filled β-Mn-type Mo3Pd2N by r2SCAN → formation energy -0.24 eV/atom
Hf3TaS2Se6 [P2/m], freestanding sheet, 1 layer by BEEF-vdW (remark: doubtful: it includes the strain energy of another functional's geometry) → formation energy -1.18 eV/atom
MgLi2SiSe2S2 [C2] by HSE06 → formation energy -1.18 eV/atom
hexagonal YGaO3 [P63cm] by SevenNet-0 (machine-learned potential) → formation energy -2.76 eV/atom
Cs2CdGeTe4 [I-42m] by PET-MAD-S 1.6 (machine-learned potential) → formation energy -0.79 eV/atom
Mg7ScRh2Ag6 intermetallic [I4mm] by PET-MAD-S 1.6 (machine-learned potential) → formation energy -0.37 eV/atom
SnWMoSe3S3 [Cm] by r²SCAN+D3(BJ) → formation energy -0.51 eV/atom
Fe4RuCoAl6 intermetallic [Cmmm] by r²SCAN+rVV10 (remark: doubtful: it includes the strain energy of another functional's geometry) → formation energy -0.32 eV/atom
Pt3Ni5 intermetallic [P4/mmm] by MACE-MPA-0 (machine-learned potential) → formation energy -0.05 eV/atom
hafnium niobium nitride HfNb4N5 [I4/m] by PBEsol → formation energy -1.36 eV/atom
Mn4Fe2Pt2PdNi [I4mm] by N12 (remark: doubtful: it includes the strain energy of another functional's geometry) → formation energy -0.03 eV/atom
scandium copper silicide ScCu2Si [Cmcm] by r2SCAN → formation energy -0.48 eV/atom
scandium iron arsenide ScFe4As2 [P42/mnm] by LDA (remark: doubtful: it includes the strain energy of another functional's geometry) → formation energy -0.47 eV/atom
TiNiSi-type LaPdSn by optB88-vdW (remark: doubtful: it includes the strain energy of another functional's geometry) → formation energy -0.90 eV/atom
cadmium zirconium titanium oxide Cd4ZrTiO8 [P2221] by MACE-MPA-0 (machine-learned potential) → formation energy -2.10 eV/atom
Hf3In [P63/mmc] by SCAN → formation energy -0.21 eV/atom
magnesium scandium boride MgSc2B6 [P6/mmm] by r2SCAN → formation energy -0.67 eV/atom
Ir3Ni3GeSi5 [Pmm2] by r2SCAN → formation energy -0.40 eV/atom
W5Ta3Mo intermetallic [Imm2] by r2SCAN → formation energy -0.09 eV/atom
Li2PbGeS2Se2 [P2] by AM05 (remark: doubtful: it includes the strain energy of another functional's geometry) → formation energy -0.74 eV/atom
chromium tetraphosphide (CrP4) [C2/c] by AM05 (remark: doubtful: it includes the strain energy of another functional's geometry) → formation energy -0.37 eV/atom
Hf2NbZr3GeSi2 [Amm2] by AM05 (remark: doubtful: it includes the strain energy of another functional's geometry) → formation energy -0.65 eV/atom
NbSe2IBr [P-1] by r²SCAN+D3(BJ) → formation energy -0.91 eV/atom
ZrCoZn4 intermetallic [Pmma] by r2SCAN → formation energy -0.19 eV/atom
indium sulfide In3S4 [Cmmm] by HSE06 (remark: doubtful: it includes the strain energy of another functional's geometry) → formation energy -0.58 eV/atom
nickel niobium oxide NiNbO4 [C2/m] by optPBE-vdW (remark: doubtful: it includes the strain energy of another functional's geometry) → formation energy -2.04 eV/atom
V3W3Mo2 intermetallic [Immm] by HSE06 (remark: doubtful: it includes the strain energy of another functional's geometry) → formation energy -0.11 eV/atom
τ-Co23B6 by PBEsol → formation energy -0.18 eV/atom
cobalt palladium zirconium silicide CoPd3Zr2Si4 [C222] by MS-B86bl → formation energy -0.81 eV/atom
In4Ga4As5Sb3 [Amm2] by PBEsol → formation energy -0.16 eV/atom
Cu4Mg2SiGeSe8 [Amm2] by LDA (remark: doubtful: it includes the strain energy of another functional's geometry) → formation energy -0.43 eV/atom
MnFe5GeGa [Amm2] by HSE06 (remark: doubtful) → formation energy -0.09 eV/atom